First-principles data

Within DFT-r2SCAN, SnSi2O6 (C2/c) is found to have an elastic stiffness constant C11 of 190 GPa, an elastic stiffness constant C12 of 79.4 GPa, an elastic stiffness constant C13 of 44.2 GPa, an elastic stiffness constant C22 of 192 GPa, an elastic stiffness constant C23 of 67.5 GPa and an elastic stiffness constant C33 of 220 GPa.
Within DFT-r2SCAN, monoclinic Ca3Ga2P4 (No. 15) is found to have an electron effective mass of 0.69 mₑ.